First-principles data

PBEsol run on Ba4Ru3O10 (Cmce), P substituting for O (site 1 of 4), 1 in 20 (remark: doubtful) finished: substitution energy E_sub = 3.91 eV